Computed values

- LaMo2O7F (space group P2/c): r²SCAN shifted to the HSE06 gap onset of direct absorption at 1 per μm 4.79 eV, calculated onset above band gap 0.17 eV, onset of direct absorption at 10 per μm 4.95 eV, direct absorption at 589 nm 0.00 per μm, efficiency of an ideal solar cell 0.5 μm thick by direct absorption 0.0 %
- K3IBrCl (space group P21/m): r²SCAN+rVV10 shifted to the HSE06 gap onset of direct absorption at 1 per μm 5.37 eV, calculated onset above band gap 0.23 eV, onset of direct absorption at 10 per μm 6.19 eV, direct absorption at 589 nm 0.00 per μm, efficiency of an ideal solar cell 0.5 μm thick by direct absorption 0.0 %
- GdHI2 (space group P63/mmc): r²SCAN+rVV10 shifted to the HSE06 gap onset of direct absorption at 1 per μm 3.95 eV, calculated onset above band gap 0.25 eV, onset of direct absorption at 10 per μm 4.57 eV, direct absorption at 589 nm 0.00 per μm, efficiency of an ideal solar cell 0.5 μm thick by direct absorption 0.1 %
- KGaSiO4 (space group P31c): r²SCAN shifted to the HSE06 gap onset of direct absorption at 1 per μm 6.86 eV, calculated onset above band gap 1.01 eV, onset of direct absorption at 10 per μm 7.23 eV, direct absorption at 589 nm 0.00 per μm, efficiency of an ideal solar cell 0.5 μm thick by direct absorption 0.0 %
- MoO(PO4) (space group P4/n): r²SCAN+U+rVV10 shifted to the HSE06 gap onset of direct absorption at 1 per μm 2.78 eV, calculated onset above band gap 0.19 eV, onset of direct absorption at 10 per μm 4.74 eV, direct absorption at 589 nm 0.00 per μm, efficiency of an ideal solar cell 0.5 μm thick by direct absorption 6.6 %
- Ge5F12 (space group P21/c): r²SCAN+rVV10 shifted to the HSE06 gap onset of direct absorption at 1 per μm 5.87 eV, calculated onset above band gap 0.07 eV, onset of direct absorption at 10 per μm 6.00 eV, direct absorption at 589 nm 0.00 per μm, efficiency of an ideal solar cell 0.5 μm thick by direct absorption 0.0 %
- SrGe2O5 (space group Cmce): r²SCAN shifted to the HSE06 gap onset of direct absorption at 1 per μm 4.45 eV, calculated onset above band gap 0.34 eV, onset of direct absorption at 10 per μm 6.07 eV, direct absorption at 589 nm 0.00 per μm, efficiency of an ideal solar cell 0.5 μm thick by direct absorption 0.0 %
- C9H7FO (space group P-1): r²SCAN+rVV10 shifted to the HSE06 gap onset of direct absorption at 1 per μm 4.48 eV, calculated onset above band gap 0.20 eV, onset of direct absorption at 10 per μm 4.85 eV, direct absorption at 589 nm 0.00 per μm, efficiency of an ideal solar cell 0.5 μm thick by direct absorption 0.0 %
- C10H12Br2O4 (space group P21/c): r²SCAN+rVV10 shifted to the HSE06 gap onset of direct absorption at 1 per μm 3.54 eV, calculated onset above band gap 0.00 eV, onset of direct absorption at 10 per μm 3.54 eV, direct absorption at 589 nm 0.00 per μm, efficiency of an ideal solar cell 0.5 μm thick by direct absorption 1.1 %
- NaCeVO5 (sodium cerium vanadium oxide) (space group C2/c): r²SCAN shifted to the HSE06 gap onset of direct absorption at 1 per μm 4.23 eV, calculated onset above band gap 0.29 eV, onset of direct absorption at 10 per μm 4.60 eV, direct absorption at 589 nm 0.00 per μm, efficiency of an ideal solar cell 0.5 μm thick by direct absorption 0.0 %
- Ba2Zn3F10 (barium zinc fluoride) (space group C2/m): r²SCAN shifted to the HSE06 gap onset of direct absorption at 1 per μm 8.04 eV, calculated onset above band gap 1.03 eV, onset of direct absorption at 10 per μm 8.77 eV, direct absorption at 589 nm 0.00 per μm, efficiency of an ideal solar cell 0.5 μm thick by direct absorption 0.0 %
- BiC3N3H6S6 (space group P-1): r²SCAN shifted to the HSE06 gap + SOC onset of direct absorption at 1 per μm 2.84 eV, calculated onset above band gap 0.08 eV, onset of direct absorption at 10 per μm 3.00 eV, direct absorption at 589 nm 0.00 per μm, efficiency of an ideal solar cell 0.5 μm thick by direct absorption 6.2 %
- CsBe2PuF8 (cesium beryllium plutonium fluoride) (space group R32): r²SCAN shifted to the HSE06 gap onset of direct absorption at 1 per μm 3.99 eV, calculated onset above band gap 0.23 eV, onset of direct absorption at 10 per μm 7.33 eV, direct absorption at 589 nm 0.00 per μm, efficiency of an ideal solar cell 0.5 μm thick by direct absorption 0.1 %
- Bi3GaO6 (bismuth gallium oxide) (space group P21/c): r²SCAN shifted to the HSE06 gap onset of direct absorption at 1 per μm 3.21 eV, calculated onset above band gap 0.07 eV, onset of direct absorption at 10 per μm 3.52 eV, direct absorption at 589 nm 0.00 per μm, efficiency of an ideal solar cell 0.5 μm thick by direct absorption 2.7 %
- C5H10N2O5 (space group C2/c): r²SCAN+rVV10 shifted to the HSE06 gap onset of direct absorption at 1 per μm 6.70 eV, calculated onset above band gap 0.13 eV, onset of direct absorption at 10 per μm 7.25 eV, direct absorption at 589 nm 0.00 per μm, efficiency of an ideal solar cell 0.5 μm thick by direct absorption 0.0 %
- CsCaInBr6 (space group P312): r²SCAN+rVV10 shifted to the HSE06 gap onset of direct absorption at 1 per μm 4.20 eV, calculated onset above band gap 0.08 eV, onset of direct absorption at 10 per μm 4.44 eV, direct absorption at 589 nm 0.00 per μm, efficiency of an ideal solar cell 0.5 μm thick by direct absorption 0.0 %
- Ba6Er2Ga4O15 (barium erbium gallium oxide) (space group P2/c): r²SCAN shifted to the HSE06 gap (remark: 4f levels left out) onset of direct absorption at 1 per μm 5.29 eV, calculated onset above band gap 0.05 eV, onset of direct absorption at 10 per μm 6.34 eV, direct absorption at 589 nm 0.00 per μm, efficiency of an ideal solar cell 0.5 μm thick by direct absorption 0.0 %
- KPb2Br5 (potassium lead bromide) (space group P21/c): r²SCAN shifted to the HSE06 gap + SOC onset of direct absorption at 1 per μm 3.31 eV, calculated onset above band gap 0.06 eV, onset of direct absorption at 10 per μm 3.47 eV, direct absorption at 589 nm 0.00 per μm, efficiency of an ideal solar cell 0.5 μm thick by direct absorption 2.1 %
- AgNbO(SeO3)2 (space group Cmcm): r²SCAN+rVV10 shifted to the HSE06 gap onset of direct absorption at 1 per μm 2.92 eV, calculated onset above band gap 0.04 eV, onset of direct absorption at 10 per μm 4.35 eV, direct absorption at 589 nm 0.00 per μm, efficiency of an ideal solar cell 0.5 μm thick by direct absorption 4.7 %
- Sr3Se2S (space group Immm): r²SCAN+rVV10 shifted to the HSE06 gap onset of direct absorption at 1 per μm 3.70 eV, calculated onset above band gap 0.57 eV, onset of direct absorption at 10 per μm 3.86 eV, direct absorption at 589 nm 0.00 per μm, efficiency of an ideal solar cell 0.5 μm thick by direct absorption 0.5 %
- Na3LiCuTeO6 (space group C2): r²SCAN shifted to the HSE06 gap onset of direct absorption at 1 per μm 3.92 eV, calculated onset above band gap 0.09 eV, onset of direct absorption at 10 per μm 5.63 eV, direct absorption at 589 nm 0.00 per μm, efficiency of an ideal solar cell 0.5 μm thick by direct absorption 0.1 %
- Na2Li2CeO4 (sodium lithium cerium oxide) (space group C2/m): r²SCAN shifted to the HSE06 gap onset of direct absorption at 1 per μm 4.64 eV, calculated onset above band gap 0.31 eV, onset of direct absorption at 10 per μm 4.98 eV, direct absorption at 589 nm 0.00 per μm, efficiency of an ideal solar cell 0.5 μm thick by direct absorption 0.0 %
- Na2HgS2 (sodium mercury sulfide) (space group Pbca): r²SCAN shifted to the HSE06 gap onset of direct absorption at 1 per μm 3.64 eV, calculated onset above band gap 0.35 eV, onset of direct absorption at 10 per μm 4.04 eV, direct absorption at 589 nm 0.00 per μm, efficiency of an ideal solar cell 0.5 μm thick by direct absorption 1.0 %
- C10H13N2O7Re (space group P-1): r²SCAN+rVV10 shifted to the HSE06 gap onset of direct absorption at 1 per μm 4.83 eV, calculated onset above band gap 0.03 eV, onset of direct absorption at 10 per μm 4.90 eV, direct absorption at 589 nm 0.00 per μm, efficiency of an ideal solar cell 0.5 μm thick by direct absorption 0.0 %
- Ba(ClO4)2 (space group Fddd): r²SCAN shifted to the HSE06 gap onset of direct absorption at 1 per μm 8.25 eV, calculated onset above band gap 0.24 eV, onset of direct absorption at 10 per μm 8.32 eV, direct absorption at 589 nm 0.00 per μm, efficiency of an ideal solar cell 0.5 μm thick by direct absorption 0.0 %
- PrP3O9 (space group C2221): r²SCAN shifted to the HSE06 gap (remark: 4f levels left out) onset of direct absorption at 1 per μm 7.79 eV, calculated onset above band gap 0.33 eV, onset of direct absorption at 10 per μm 8.29 eV, direct absorption at 589 nm 0.00 per μm, efficiency of an ideal solar cell 0.5 μm thick by direct absorption 0.0 %
- TbTmS2Cl2 (space group Pmm2): r²SCAN+rVV10 shifted to the HSE06 gap (remark: 4f levels left out) onset of direct absorption at 1 per μm 4.38 eV, calculated onset above band gap 0.58 eV, onset of direct absorption at 10 per μm 4.45 eV, direct absorption at 589 nm 0.00 per μm, efficiency of an ideal solar cell 0.5 μm thick by direct absorption 0.0 %
- C18H20Ag2N8 (space group P-1): r²SCAN+rVV10 shifted to the HSE06 gap onset of direct absorption at 1 per μm 3.98 eV, calculated onset above band gap 0.23 eV, onset of direct absorption at 10 per μm 4.64 eV, direct absorption at 589 nm 0.00 per μm, efficiency of an ideal solar cell 0.5 μm thick by direct absorption 0.1 %
- CsLiNpBr5 (cesium lithium neptunium bromide) (space group P-1): r²SCAN+rVV10 shifted to the HSE06 gap onset of direct absorption at 1 per μm 3.80 eV, calculated onset above band gap 0.28 eV, onset of direct absorption at 10 per μm 5.01 eV, direct absorption at 589 nm 0.00 per μm, efficiency of an ideal solar cell 0.5 μm thick by direct absorption 0.3 %
- RbSbBrF3 (space group P-1): r²SCAN shifted to the HSE06 gap onset of direct absorption at 1 per μm 4.94 eV, calculated onset above band gap 0.17 eV, onset of direct absorption at 10 per μm 5.06 eV, direct absorption at 589 nm 0.00 per μm, efficiency of an ideal solar cell 0.5 μm thick by direct absorption 0.0 %
- YSc3O6 (yttrium scandium oxide) (space group P21/m): r²SCAN shifted to the HSE06 gap onset of direct absorption at 1 per μm 5.03 eV, calculated onset above band gap 0.76 eV, onset of direct absorption at 10 per μm 5.84 eV, direct absorption at 589 nm 0.00 per μm, efficiency of an ideal solar cell 0.5 μm thick by direct absorption 0.0 %
- BaCa(CO3)2 (space group P21/m): r²SCAN shifted to the HSE06 gap onset of direct absorption at 1 per μm 7.45 eV, calculated onset above band gap 0.73 eV, onset of direct absorption at 10 per μm 8.20 eV, direct absorption at 589 nm 0.00 per μm, efficiency of an ideal solar cell 0.5 μm thick by direct absorption 0.0 %